First-principles data

Compound & Space group & System & Theory & Result \\
\hline
SiO2 (silica) & No. 181 & [1-100] axis strained uniaxially by +3% & PBE & ΔE vs. the undeformed cell 4.966 meV atom⁻¹; σ (uniaxial, tension positive) 3.961 GPa \\
CdZnGa4O8 & F-43m & - & SCAN & calculated min. direct gap 2.597 eV \\